Calculated properties

We ran GGA-PBEsol on GeMoN4Na2 (I-4, #82) and found that its E_f is -0.4 eV per atom.
We ran r2SCAN meta-GGA on TaCd12 (Im-3) and found that its density of states N(E) averaged over approximately EF ± 0.4 eV is 0.383 states/eV per atom.
When Ba2SiO4 (P21/m) is calculated with HSE06 hybrid DFT, the shortest center-to-vertex distance in the Si coordination polyhedron is 1.633 angstrom and the longest Si–X distance (X = first-shell neighbor) is 1.638 angstrom.
When Ni2Si3V (Fmmm, #69) is calculated with DFT-LDA, the net spin moment is 0.0 μB/atom.
When Nb6Pt7 (R-3m, #166) is calculated with PET-OMat-S (machine-learned potential), the elastic stiffness constant C44 is 40.02 GPa, the Poisson's ratio (Hill) is 0.340, the longitudinal sound speed in the polycrystalline material is 4.712 km s⁻¹, the polycrystalline transverse sound velocity is 2.322 km s⁻¹ and the Debye temperature ΘD from the average sound velocity is 301.9 K.
We ran GGA-PBEsol on Ti3NiRh2 (P4/mmm) and found that its density of states N(E) averaged over approximately EF ± 0.2 eV is 1.268 states/eV per atom.
We ran MS1 on CoCrCuSn (P4/nmm, #129) and found that its density of states N(E) averaged over approximately EF ± 0.2 eV is 0.568 states/eV per atom, its electron spin polarization in an energy window around EF is 38.68 % and its maximum site-projected spin moment is 3.125 μ_B.
When CaLaTe4Y2 (P2/m, #10) is calculated with r2SCAN meta-GGA, the density of states N(E) averaged over approximately EF ± 0.2 eV is 0.526 states/eV per atom.
When Mo6Ta5W (Immm, #71) is calculated with r²SCAN+rVV10, the density of states N(E) averaged over approximately EF ± 0.4 eV is 0.592 states/eV per atom.
We ran PET-OMAD-S (machine-learned potential) on Y4Pt3Ga (Pmm2) and found that its volume is 22 Å^3/atom.
When VSn4S10 (P-3m1) is calculated with rev-vdW-DF2, the volume is 22 Å^3/atom.
We ran PET-MAD-S 1.6+D3(BJ) (machine-learned potential) on XeF2 (xenon(II) fluoride) (I4/mmm, #139) (uniaxially strained by -0.75% along [001]) and found that its volume is 20 Å^3/atom.
When Sc4CoPt2Pd (R-3m) is calculated with MACE-MPA-0 (machine-learned potential), the lowest ω_opt(Γ) (< 0 if imaginary) is 65.14 cm⁻¹.
We ran r2SCAN meta-GGA on CoCu8Ti7 (Pmm2, #25) (uniaxially strained by -3% along [001]) and found that its longest Co–X distance (X = first-shell neighbor) is 3.131 angstrom and its average strain perpendicular to the loading direction is 1.159 %.
When Al3GaMn4 (Pmmm, #47) (alternating spin-up and spin-down (010) planes) is calculated with GGA-PBEsol, the net spin moment is 0.0 μB/atom.
When Al2Sr2Te5 (P-3m1, #164) is calculated with r²SCAN+D3(BJ), the E_f is -1.1 eV per atom.